CdAg2Se4 (space group #88), pressure: 4 GPa; DFT-r2SCAN (remark: doubtful: the cell's symmetry or starting geometry may have kept it from a lower structure); V/N 21.7 A^3/atom